Computed values

VCu2 [P6/mmm], (10-10) surface, 7.2 Å film by DFT (r2SCAN) -> electron work function 5.1 eV
Y4Rh2Au, slab cut parallel to the (10-11) plane, thickness t ≈ 12 Å (ordered-cell indices), Er substitution at the outermost Y sites by DFT-PBEsol -> electron work function 2.9 eV
PdAu3In3Sn3 [#156], (11-20) surface plane, film thickness 6.7 Å by DFT-PBEsol -> electron work function 4.4 eV
PtNi2Cu3 [#156], (11-20) surface plane, film thickness 3.9 Å by HISS (remark: doubtful) -> electron work function 4.4 eV